First-principles data

## HfNb2AlC2 (P63/mmc, No. 194)
r2SCAN results
density of states at the Fermi energy including spin-orbit interaction: 0.25 per eV per atom
cohesive energy per atom with spin-orbit coupling (SOC): 7.02 eV atom⁻¹